Calculated properties

| crystal | symmetry | method | result |
|---|---|---|---|
| Ni2O5Sr3 | Immm | PBEsol+DMFT | largest paramagnetic-state d-shell local moment at long times 1.788 μB; largest instantaneous d-electron local moment 1.853 μB |
| γ′-tetracobalt nitride | - | PBEsol+DMFT | largest paramagnetic-state d-shell local moment at long times 1.705 μB; largest instantaneous d-electron local moment 1.906 μB |
| CoLaSn6 | P4/mmm | PBEsol+DMFT | largest paramagnetic-state d-shell local moment at long times 0.300 μB; largest instantaneous d-electron local moment 1.374 μB; m*/m_band 1.164 |
| GaNbZn | P63/mmc | PBEsol+DMFT | largest paramagnetic-state d-shell local moment at long times 0.261 μB; largest instantaneous d-electron local moment 1.801 μB; m*/m_band 1.215 |